Simulation summary

Task: estimate the GGA-PBEsol result for Ag9InSn2 in P2, #3.
Answer: density of states N(E) averaged over approximately EF ± 0.4 eV 0.286 states/eV per atom

Q: What does GGA-PBEsol give for AlIn3Sb2P2 in Cmm2, #35 (external pressure of 3 GPa)?
A: The cell parameter a is 8.429 Å, the b-axis length is 8.510 Å, the length of lattice vector c is 6.012 Å, the volumetric mass density is 5.212 g/cc, the average distance from each atom to its closest neighbor is 2.501 Å and the ⟨dNN⟩ (Al site, 4-fold coordination) is 2.494 Å.

Q: What does GGA-PBE give for lanthanum lutetium oxide in C2/m, #12 ([010] axis strained uniaxially by -1.5%)?
A: The computed band gap is 3.82 eV.
When unstrained LaLuO3 (perovskite, Pnma) is measured, the optical gap is 5.6 eV.

Q: What does WC give for LiScRu2O6 in I-42m?
A: The average volume per atom is 10.8 Å³/atom.

Task: estimate the MACE-MPA-0 (machine-learned potential) result for RhCo2Ni in P3m1, #156.
Answer: ΔEf 0.06 eV per atom

Task: estimate the GGA-PBE result for Li6ZnO4 in P4_2/nmc, #137 (biaxially strained by +0.5% in the (001) plane) (remark: without LO-TO splitting).
Answer: ω_max(Γ) 665 cm⁻¹

Task: estimate the LDA (VWN) result for MnPtPd2Co4 in Pmmm, #47.
Answer: net magnetization 1.40 μ_B/atom

Q: What does MACE-MPA-0 (machine-learned potential) give for Ge3Sn in P3m1 (remark: without LO-TO splitting)?
A: The ω_max(Γ) is 240 cm⁻¹.

Task: estimate the r²SCAN result for RhSb3 in Im-3.
Answer: lowest zone-centre optic mode frequency (negative when imaginary) 80.59 cm⁻¹

Q: What does LDA give for La2AuCoSb4 in P-4m2, #115?
A: The cell parameter a is 4.340 Å, the length of lattice vector c is 10.20 Å, the volumetric mass density is 8.826 g/cc, the average distance from each atom to its closest neighbor is 2.913 Å, the shortest Sb–X distance (X in the first shell) is 2.682 Å and the maximum first-shell Sb–neighbour separation r_max is 3.345 Å.

Q: What does PBE0@PBE give for Ca4Bi2O in I4/mmm, #139 ([001] axis strained uniaxially by +1.5%)?
A: The computed direct band gap is 2.599 eV.

Q: What does r²SCAN give for HfGe2TiO8 in C2/m, #12 (biaxially strained by +1% in the (010) plane)?
A: The me* is 0.54 m_e.

Q: What does r²SCAN give for Dion–Jacobson rubidium lanthanum tantalate?
A: The average volume per atom is 15.4 Å³/atom.

Q: What does GW (G0W0 from PBE) give for InBN2 in P3m1 (at 6 GPa)?
A: The computed direct band gap is 1.550 eV.

Task: estimate the MS2 result for HfNbN2 in I4_1/amd, #141.
Answer: density of states N(E) averaged over approximately EF ± 0.2 eV 0.444 states/eV per atom

Q: What does GGA-PBEsol give for Pb3HgSnS5 in I4mm (at 4 GPa)?
A: The ΔV/V is -5.816 %.